Simulation summary

crystal & space group & system & method & remark & calculated band gap [eV] \\
\hline
PdPtZrSc & - & (110)-oriented film, ≈9 Å thick, Pd → Cu substitution at the outermost Pd sites & GGA-PBEsol & - & 0.00 \\
Ca3Mg2In2 & - & (001) film, about 10 Å thick (on the ordered crystal's own axes) & DFT-LDA & - & 0.00 \\
Au3FrSe2 & C2/m, no. 12 & - & GGA-PBEsol & - & 1.63 \\
TiW2SiC4(11-20) slab & P3m1, no. 156 & slab thickness = 6.4 Å & r²SCAN & doubtful: the cells may differ in a second way, such as a distortion that only some of them made, so their differences needn't come from the stated change & 0.00 \\